Calculated properties

r²SCAN run on Li2CuNbS4 (Pmn2_1) finished: E_f = -1.10 eV/atom
r²SCAN run on Rb2NaTiOF5 (I4mm) finished: E_f = -3.31 eV/atom
r²SCAN run on Y2RuPtC (P4/mmm) finished: E_f = -0.69 eV/atom
r2SCAN+rVV10 run on RhV3Te8 (C2/m) finished: E_f = -0.44 eV/atom
r²SCAN run on KV10S16 (P2/c) finished: E_f = -1.24 eV/atom
r²SCAN run on Sc3PtIn3Ge2 (P-62m) finished: E_f = -0.69 eV/atom
r2SCAN+rVV10 run on C6H4N4O2Zn (P2_12_12_1) finished: E_f = -0.20 eV/atom
r2SCAN+U run on KMnNpCl6 (P-31c) finished: E_f = -2.11 eV/atom